Simulation summary

Si-site Sb at the Σ11 symmetric tilt grain boundary with (113) boundary plane and [1-10] tilt axis in fluorite NiSi2, one solute atom per 0.72 nm² by DFT-r2SCAN (remark: not checked against measurements) => solute segregation energy to the energetically preferred site from a substitutional site in bulk NiSi2 (negative if bound) -1.70 eV